With RPBE//r2SCAN+rVV10, we obtain for the reaction HF(g) → HF(surface, split or whole) on GaN(10-10) carrying 2.0 × 10¹⁴ HF cm⁻² on a termination of one NH2 per top Ga and one H per top N (0.99 nm² surface cell) (remark: not checked against measurements) a cumulative average reaction energy up to this coverage, starting from zero of -1.18 eV and a mean energy change of the reaction on going from 1.0 nm⁻² to this coverage of -1.31 eV.

Calculations on the reaction OH(surface) + HF(g) → F(surface) + H2O(g) on α-quartz SiO2(10-10) with 7.6 vicinal silanols per nm², after replacing 2.3 OH per nm² by F (1.31 nm² surface cell) with rev-vdW-DF2//r2SCAN+rVV10 (remark: not checked against measurements) yield a cumulative average reaction energy up to this coverage, starting from zero of -0.16 eV and a mean energy change of the reaction on going from 0.8 nm⁻² to this coverage of -0.18 eV.

Calculations on the reaction HI(g) → I(surface) + 1/2 H2(g) on initially clean InP(110) after adsorption of 8.2 I atoms per nm² (1.47 nm² surface cell) with HSE06//r2SCAN+rVV10 (remark: r2SCAN+rVV10 missed its lab check on metals; a rebuilt layer, which a real surface needn't reach) yield a cumulative average reaction energy up to this coverage, starting from zero of -0.87 eV.

Calculations on the reaction 1/2 S2(g) → S(surface) on S adsorbed on clean Cu(100), coverage 3.9 nm⁻² (1.01 nm² surface cell) with rev-vdW-DF2//r2SCAN+rVV10 (remark: r2SCAN+rVV10 missed its lab check) yield a cumulative average reaction energy up to this coverage, starting from zero of -2.53 eV and a mean energy change of the reaction on going from 1.0 nm⁻² to this coverage of -2.56 eV.